TaC (space group Fm-3m), I trapped at a vacancy of Ta, I next to 6 C | r2SCAN+rVV10 on rescaled r2SCAN geometries (remark: not checked against measurements; the small cell strains the interstitial, raising its energy) | interstitial I–vacancy binding energy without zero-point correction (positive = attractive): 7.56 eV | I–vacancy binding energy (relative to interstitial I, positive for attraction, with r2SCAN ZPE correction): 7.57 eV